Calculated properties

Ra3SrO4 (Cmmm)
functional: optB86b-vdW
formation energy from the elements: -2.63 eV/atom